Calculated properties

- GaAs in Cmc21, under +1% of biaxial strain in the (10-10) plane: GGA-PBEsol lattice constant a 4.028 Å, lattice constant b 6.869 Å, c lattice constant 6.640 Å
- Al2AsSb in P-4m2, Sn substituting for As, 1 in 8: GGA-PBEsol lattice constant a 4.212 Å, c lattice constant 5.955 Å, average distance from the impurity site to the 4 nearest atoms 2.642 Å, change in average atomic volume 1.546 %
- BiAsSeTe$_2$ in R3m, rhombohedral, phosphorus atom occupying a selenium lattice site (P$_\text{Se}$), doped with 14.3% phosphorus: PBE+D3(BJ) lattice constant a 4.099 Å, c lattice constant 28.76 Å, average distance from the impurity site to the 6 nearest atoms 2.813 Å, change in average atomic volume -1.151 %
- TiZrH$_4$ in C2/m, monoclinic, hafnium atom occupying a zirconium lattice site (Hf$_\text{Zr}$), substituted fraction x = 1/4: GGA-PBEsol lattice constant a 5.417 Å, lattice constant b 3.348 Å, c lattice constant 5.405 Å, average distance from the impurity site to the 8 nearest atoms 2.004 Å, change in average atomic volume -0.762 %